First-principles data

the oxidative reaction of CH3C(O)OOH with the Si–H bond of Si(SiH3)2(OH)–H (a molecular model of silicon) in aqueous medium (3 more waters included explicitly, 1 mol dm⁻³ etchant, oxidation proceeds stepwise) was studied in ωB97M-V/SMD//B3LYP-D4 (remark: this method missed its lab check), where its G_rel of the product complex (25 °C, reference: infinitely separated reactants) equals -423.3 kJ/mol.